Simulation summary

Q: What does SOGGA give for Zr2Ni2Sn (100) in P42/mnm (7.0 Å thick)?
A: The electronic DOS in a window of about ±0.2 eV centered on the Fermi energy is 0.884 states/eV per atom.

Task: estimate the HISS result for a neutral zirconium vacancy defect (7-fold site) in Zr5AlSn3 in P63/mcm (36-atom supercell).
Answer: electronic DOS in a window of about ±0.4 eV centered on the Fermi energy 0.530 states/eV per atom

Q: What does HSE06 give for the (100) surface of MoP2 in Cmc21 (4.7 Å film)?
A: The work function φ is 4.3 eV.

Task: estimate the HSE06 result for nickel replacing silicon in Fe2Al3Si in Fd-3m (site fraction 1/4).
Answer: electronic DOS in a window of about ±0.4 eV centered on the Fermi energy 0.341 states/eV per atom

Q: What does SevenNet-0 (machine-learned potential) give for K4Ag3AuC8 in Fmmm?
A: The average volume per atom is 26 Å³ per atom.

Task: estimate the HISS result for HgZnSeTe in P-4m2.
Answer: calculated width of the largest electronic gap close to EF 1.041 eV and calculated E_gap (HOMO-LUMO) 1.041 eV

Q: What does r2SCAN+D3(BJ) give for Mg2SeI2 in P-3m1?
A: The isotropic shear modulus μ (Hill approximation) is 15.26 GPa, the aggregate Young's modulus Y (VRH) is 38.18 GPa, the elastic constant C11 is 75.12 GPa, the elastic constant C12 is 19.89 GPa, the elastic constant C13 is 7.92 GPa and the elastic constant C33 is 32.20 GPa.

Q: What does PBEsol give for MgYAl4 in Immm?
A: The wavenumber of the lowest-lying optical phonon at the Brillouin zone centre (negative if imaginary) is 28.35 cm-1.

Q: What does r2SCAN give for Ag3TeS3 in P21/m?
A: The electronic DOS in a window of about ±0.4 eV centered on the Fermi energy is 0.212 states/eV per atom.

Q: What does HISS give for a (001) film of MoRu6 (about 12 Å thick ({210} on the underlying cubic axes))?
A: The work function φ is 4.2 eV.

Q: What does WC give for the (110) surface of Ca2ZnGa6 in C2/m (10.1 Å film)?
A: The electronic DOS in a window of about ±0.2 eV centered on the Fermi energy is 0.369 states/eV per atom.

Task: estimate the PBEsol result for antimony replacing tin in a sheet of SnGeSe4 (site fraction 1/4) (remark: doubtful).
Answer: work function φ 5.5 eV

Task: estimate the HSE06 result for a neutral chromium antisite on the platinum site (next to 4 Hf and 8 Pt) in HfCrPt6 in P4/mmm (32-atom supercell, referenced to the pure elements) (remark: doubtful: it includes the strain energy of another functional's geometry).
Answer: defect formation enthalpy ΔHf 0.9 eV

Q: What does PET-OMAD-S (machine-learned potential) give for a neutral phosphorus self-interstitial in InGa5P6 in R3 (24-atom supercell, referenced to the pure elements)?
A: The defect formation enthalpy ΔHf is 2.7 eV.

Task: estimate the r2SCAN result for Fe3CoRh4As8 in Cm.
Answer: E_form -0.3 eV atom⁻¹

Task: estimate the r2SCAN result for sulfur replacing nitrogen (site 2 of 8) in ScInN2 in R3m (site fraction 1/24).
Answer: energy of substitution 0.8 eV